Ba$_3$PdZn in P2$_1$/m, #11 | DFT-r2SCAN | mean atoms-in-molecules (AIM) basin volume for Ba: 36.8 Å³ | mean atoms-in-molecules (AIM) basin volume for Pd: 45.0 Å³ | mean atoms-in-molecules (AIM) basin volume for Zn: 33.8 Å³
Cs$_2$RbBr$_3$ in P$\bar{3}$m1, #164 | r2SCAN+rVV10 | mean atoms-in-molecules (AIM) basin volume for Cs: 40.8 Å³ | mean atoms-in-molecules (AIM) basin volume for Rb: 30.2 Å³ | mean atoms-in-molecules (AIM) basin volume for Br: 48.7 Å³
CaMnCoC$_2$ in I$\bar{4}$m2, #119 | DFT-r2SCAN | mean atoms-in-molecules (AIM) basin volume for Ca: 13.0 Å³ | mean atoms-in-molecules (AIM) basin volume for Mn: 9.4 Å³ | mean atoms-in-molecules (AIM) basin volume for Co: 10.3 Å³ | mean atoms-in-molecules (AIM) basin volume for C: 13.6 Å³
V$_5$Rh$_4$Pt in P4/mmm, #123 | DFT-r2SCAN | mean atoms-in-molecules (AIM) basin volume for V: 9.9 Å³ | mean atoms-in-molecules (AIM) basin volume for Rh: 16.9 Å³ | mean atoms-in-molecules (AIM) basin volume for Pt: 18.7 Å³
RbPbRhF$_6$ in Imma, #74 | DFT-r2SCAN | mean atoms-in-molecules (AIM) basin volume for Rb: 27.8 Å³ | mean atoms-in-molecules (AIM) basin volume for Pb: 21.1 Å³ | mean atoms-in-molecules (AIM) basin volume for Rh: 12.2 Å³ | mean atoms-in-molecules (AIM) basin volume for F: 15.4 Å³
LaPdScSe$_3$ in P2$_1$/m, #11 | DFT-r2SCAN | mean atoms-in-molecules (AIM) basin volume for La: 21.4 Å³ | mean atoms-in-molecules (AIM) basin volume for Pd: 18.9 Å³ | mean atoms-in-molecules (AIM) basin volume for Sc: 10.8 Å³ | mean atoms-in-molecules (AIM) basin volume for Se: 28.3 Å³
La3CrAl3Ge2 in P-62m | DFT-r2SCAN | mean atoms-in-molecules (AIM) basin volume for La: 22.9 Å³ | mean atoms-in-molecules (AIM) basin volume for Cr: 19.5 Å³ | mean atoms-in-molecules (AIM) basin volume for Al: 19.5 Å³ | mean atoms-in-molecules (AIM) basin volume for Ge: 29.5 Å³
VRhGe in Pnma | DFT-r2SCAN | mean atoms-in-molecules (AIM) basin volume for V: 10.9 Å³ | mean atoms-in-molecules (AIM) basin volume for Rh: 17.7 Å³ | mean atoms-in-molecules (AIM) basin volume for Ge: 15.2 Å³